Simulation summary

Ba2CaSe3 (P-3m1) / r²SCAN / density 4.630 g/cm3 / average nearest-neighbor distance 3.175 Å / lattice parameter a 4.527 Å / c lattice constant 11.15 Å / mean bond length between the Se site and its 6 nearest neighbours 3.210 Å
tetragonal K2TeCl4I2 (I4/m, tetragonal) / r²SCAN / density 3.175 g/cm3 / average nearest-neighbor distance 2.804 Å / lattice parameter a 7.634 Å / c lattice constant 10.79 Å / mean bond length between the K site and its 12 nearest neighbours 3.860 Å
monoclinic Ga2SeSTe (Cc, monoclinic) / r²SCAN / density 4.554 g/cm3 / average nearest-neighbor distance 2.387 Å / lattice parameter a 10.26 Å / unit cell dimension b 10.21 Å / c lattice constant 7.216 Å / angle β between the conventional lattice vectors a and c 133.2 °
BaLaZn2Ge2 (P-3m1) / r²SCAN / density 6.046 g/cm3 / average nearest-neighbor distance 2.802 Å / lattice parameter a 4.332 Å / c lattice constant 9.335 Å / mean bond length between the Ge site and its 3 nearest neighbours 2.502 Å
orthorhombic K2Al2Po3Te (Fmm2, orthorhombic) / HSE06 / density 5.303 g/cm3 / average nearest-neighbor distance 2.912 Å / lattice parameter a 7.101 Å / unit cell dimension b 12.45 Å / c lattice constant 12.56 Å / mean separation ⟨d⟩ between potassium and its 10 closest neighbors 3.710 Å
tetragonal CaGeP2 (I-42d, tetragonal) / HSE06 / density 3.143 g/cm3 / average nearest-neighbor distance 2.452 Å / lattice parameter a 6.661 Å / c lattice constant 8.318 Å / mean bond length between the Ca site and its 4 nearest neighbours 2.892 Å
tetragonal Pt4GaSn (P4/mmm, tetragonal) / r²SCAN / density 14.96 g/cm3 / average nearest-neighbor distance 2.564 Å / lattice parameter a 3.969 Å / c lattice constant 6.828 Å / mean bond length between the Sn site and its 8 nearest neighbours 2.703 Å
Co2Si (P63/mmc) / PBEsol / density 7.833 g/cm3 / average nearest-neighbor distance 2.285 Å / lattice parameter a 3.847 Å / c lattice constant 4.830 Å / mean bond length between the Co site and its 8 nearest neighbours 2.442 Å [measured: Co2Si (α (orthorhombic), Pnma): density = 7.42 g/cm³]
Mg3NiO4 (Pm-3m), +1.5% uniaxial strain along [110] / HSE06 / density 4.378 g/cm3 / average nearest-neighbor distance 2.086 Å / shortest Mg–X distance (X in the first shell) 2.086 Å / longest center-to-vertex distance in the Mg coordination polyhedron 2.109 Å / average lateral strain -0.299 %
Zr6SnSi (Pm-3) / r²SCAN / density 6.784 g/cm3 / average nearest-neighbor distance 2.811 Å / lattice parameter a 5.539 Å / mean separation ⟨d⟩ between silicon and its 12 closest neighbors 3.084 Å / mean separation ⟨d⟩ between tin and its 12 closest neighbors 3.108 Å
cubic Be4Te3O (P-43m, cubic) / r²SCAN / density 5.094 g/cm3 / average nearest-neighbor distance 2.047 Å / lattice parameter a 5.214 Å / mean bond length between the Te site and its 4 nearest neighbours 2.445 Å
Zr6Cr3Ir2Au (Cmmm) / r²SCAN / density 9.893 g/cm3 / average nearest-neighbor distance 2.822 Å / lattice parameter a 4.686 Å / unit cell dimension b 13.99 Å / c lattice constant 6.578 Å / mean bond length between the Au site and its 14 nearest neighbours 3.070 Å
Na2LiGaI4 (I4/mmm) / r²SCAN / density 3.979 g/cm3 / average nearest-neighbor distance 3.108 Å / lattice parameter a 6.437 Å / c lattice constant 12.70 Å / mean separation ⟨d⟩ between sodium and its 6 closest neighbors 3.207 Å / mean separation ⟨d⟩ between lithium and its 6 closest neighbors 3.140 Å
cubic BaLaGa2O6 (Fm-3m, cubic) / r²SCAN / density 6.966 g/cm3 / average nearest-neighbor distance 2.131 Å / lattice parameter a 7.872 Å / mean bond length between the Ga site and its 6 nearest neighbours 1.968 Å
tetragonal LuMn2Si2 (I4/mmm, tetragonal) / PBEsol / density 7.751 g/cm3 / average nearest-neighbor distance 2.445 Å / lattice parameter a 3.793 Å / c lattice constant 10.16 Å / mean bond length between the Lu site and its 16 nearest neighbours 3.054 Å
monoclinic TaTiHf2Nb2Si4 (P2/m, monoclinic) / r²SCAN / density 9.001 g/cm3 / average nearest-neighbor distance 2.548 Å / lattice parameter a 6.745 Å / unit cell dimension b 3.576 Å / c lattice constant 6.761 Å / angle β between the conventional lattice vectors a and c 90.62 °
hexagonal SrRhSb (P63/mmc, hexagonal) / r²SCAN / density 6.491 g/cm3 / average nearest-neighbor distance 2.870 Å / lattice parameter a 4.455 Å / c lattice constant 9.296 Å / mean bond length between the Rh site and its 3 nearest neighbours 2.572 Å
tetragonal Ag2CdTiTe4 (I-42m, tetragonal) / r²SCAN / density 5.666 g/cm3 / average nearest-neighbor distance 2.697 Å / lattice parameter a 6.392 Å / c lattice constant 12.71 Å / mean bond length between the Ti site and its 4 nearest neighbours 2.628 Å
rhombohedral yttrium monocarbide (R-3m, rhombohedral) / r²SCAN / density 5.019 g/cm3 / average nearest-neighbor distance 2.273 Å / lattice parameter a 3.423 Å / c lattice constant 19.75 Å / mean bond length between the C site and its 3 nearest neighbours 1.976 Å
trigonal KMgAsCl6 (P312, trigonal) / r²SCAN / density 2.305 g/cm3 / average nearest-neighbor distance 2.576 Å / lattice parameter a 6.493 Å / c lattice constant 6.926 Å / mean bond length between the As site and its 6 nearest neighbours 2.510 Å
tetragonal Tl4SbPBi2 (I-4, tetragonal) / r²SCAN / density 7.901 g/cm3 / average nearest-neighbor distance 2.767 Å / lattice parameter a 6.651 Å / c lattice constant 13.19 Å / mean bond length between the Tl site and its 4 nearest neighbours 2.878 Å
NaAgBr2 (R-3m) / r²SCAN / density 4.775 g/cm3 / average nearest-neighbor distance 2.921 Å / lattice parameter a 4.176 Å / c lattice constant 20.08 Å / mean bond length between the Na site and its 6 nearest neighbours 2.963 Å
trigonal Ag2Ga2S3Te (P3m1, trigonal), at 1 GPa / rVV10 / density 4.968 g/cm3 / average nearest-neighbor distance 2.526 Å / mean bond length between the Ag site and its 4 nearest neighbours 2.480 Å
rhombohedral LiNCO (R-3, rhombohedral) / r²SCAN / density 1.547 g/cm3 / average nearest-neighbor distance 1.417 Å / lattice parameter a 14.36 Å / c lattice constant 5.296 Å / mean bond length between the Li site and its 2 nearest neighbours 2.117 Å